Calculated properties

Calculations on NiVO$_5$P (C2/c, no. 15) with r²SCAN+U yield a maximum local magnetic moment of 1.72 μ_B and a saturation magnetic polarisation J$_s$ of 0.53 T. With r²SCAN+rVV10, we obtain for VBr2 (Pnn2) a maximum local magnetic moment of 2.55 μ_B, a saturation magnetic polarisation J$_s$ of 0.00 T and an E(lowest non-FM order) − E(FM) of -105 meV per magnetic atom. Calculations on Cr$_2$O$_3$F (P1, no. 1) with r²SCAN+U yield a maximum local magnetic moment of 2.32 μ_B and an E(lowest non-FM order) − E(FM) of 14 meV per magnetic atom. Measurements on NiLuO3 (P21/c) find an ordered moment of 1.4 μB (monoclinic P21/n, for Ni, larger-moment Ni site, charge-ordered). With r²SCAN+U, we obtain for NiLuO$_3$ (P2$_1$/c, no. 14) a maximum local magnetic moment of 1.49 μ_B, a saturation magnetic polarisation J$_s$ of 0.23 T and an E(lowest non-FM order) − E(FM) of 15 meV per magnetic atom. With GGA-PBE, we obtain for K4NaMn6Sb6 (I4/mmm) a maximum local magnetic moment of 3.86 μ_B, a saturation magnetic polarisation J$_s$ of 0.00 T, a magnitude of the spin polarisation of the Fermi-level density of states of 0.0 % and an E(lowest non-FM order) − E(FM) of -298 meV per magnetic atom. Calculations on NbCrO$_4$ (I4$_1$md, no. 109) with r²SCAN yield a maximum local magnetic moment of 2.38 μ_B, a saturation magnetic polarisation J$_s$ of 0.00 T and an E(lowest non-FM order) − E(FM) of -3 meV per magnetic atom. With r²SCAN, we obtain for TaCrO$_4$ (P2/c, no. 13) a maximum local magnetic moment of 2.42 μ_B, a saturation magnetic polarisation J$_s$ of 0.00 T and an E(lowest non-FM order) − E(FM) of -1.3 meV per magnetic atom. With r²SCAN, we obtain for Fe$_2$YSrO$_5$ (P4/mmm, no. 123) a maximum local magnetic moment of 3.53 μ_B, a saturation magnetic polarisation J$_s$ of 0.00 T and an E(lowest non-FM order) − E(FM) of -189 meV per magnetic atom. Calculations on Co$_2$C (P4$_2$/mnm, no. 136) with GGA-PBE yield a maximum local magnetic moment of 0.22 μ_B, a saturation magnetic polarisation J$_s$ of 0.18 T, a magnitude of the spin polarisation of the Fermi-level density of states of 49 % and an E(lowest non-FM order) − E(FM) of 3 meV per magnetic atom. Calculations on post-perovskite IrNaO$_3$ with r²SCAN+rVV10 (remark: the magnetic order is undecided) yield a maximum local magnetic moment of 0.06 μ_B, a saturation magnetic polarisation J$_s$ of 0.03 T, a magnitude of the spin polarisation of the Fermi-level density of states of 7 % and an E(lowest non-FM order) − E(FM) of 0.0 meV per magnetic atom. With r²SCAN+rVV10, we obtain for MnGaSb2O6 (P-1) a maximum local magnetic moment of 3.21 μ_B, a saturation magnetic polarisation J$_s$ of 0.00 T and an E(lowest non-FM order) − E(FM) of -24 meV per magnetic atom. With r²SCAN, we obtain for Fe$_2$KCsO$_4$ (P2$_1$, no. 4) a maximum local magnetic moment of 3.49 μ_B, a saturation magnetic polarisation J$_s$ of 0.00 T and an E(lowest non-FM order) − E(FM) of -475 meV per magnetic atom. With PBE+U, we obtain for V2O3F (Amm2) a maximum local magnetic moment of 1.49 μ_B, a saturation magnetic polarisation J$_s$ of 0.53 T and an E(lowest non-FM order) − E(FM) of 10 meV per magnetic atom. Calculations on Fe$_2$Rb$_3$O$_6$ (P1, no. 1) with r²SCAN+U yield a maximum local magnetic moment of 3.06 μ_B, a saturation magnetic polarisation J$_s$ of 0.06 T and an E(lowest non-FM order) − E(FM) of -30 meV per magnetic atom. Calculations on NiMnBaAs$_2$ (P4/nmm, no. 129) with GGA-PBE yield a maximum local magnetic moment of 3.38 μ_B, a saturation magnetic polarisation J$_s$ of 0.00 T, a magnitude of the spin polarisation of the Fermi-level density of states of 0.0 % and an E(lowest non-FM order) − E(FM) of -283 meV per magnetic atom. Calculations on Co$_2$Rb$_2$O$_5$ (C2/m, no. 12) with r²SCAN+rVV10 yield a maximum local magnetic moment of 2.61 μ_B, a saturation magnetic polarisation J$_s$ of 0.00 T and an E(lowest non-FM order) − E(FM) of -196 meV per magnetic atom.